DFT-r2SCAN predicts that an O atom (bonded to 4 In; 2.78 Å from the defect) at an O vacancy holding one H (charge +1; as H on metal; the missing O was bonded to 1 In and 3 Zn; nearest metals Zn at 1.6 Å, Zn at 2.3 Å, In at 2.3 Å, Zn at 2.9 Å and Zn at 3.6 Å) in amorphous In-Zn oxide (In:Zn = 1:2) (remark: such values missed their lab check; a learned potential made the glass; includes a lasting rearrangement of the glass) has a NQCC C_Q for ¹⁷O of 2.34 MHz and a η_Q of 0.69.
harmonic transition-state theory on optB88-vdW//rev-vdW-DF2 gives CH3CH2CH2* dissociation to CH3CH2CH* and H* on the Mo/N termination of β-Mo2N(001) (remark: the same calculation in rev-vdW-DF2 missed its lab check on barriers) a log10 of the rate constant of the forward reaction in s⁻¹ at 200 °C of 7.3, a log10 of the rate constant of the forward reaction in s⁻¹ at 300 °C of 8.3, a log10 of the rate constant of the forward reaction in s⁻¹ at 400 °C of 8.9 and a log10 k_b (s⁻¹ per site, unit coverages) at 300 °C of 6.2.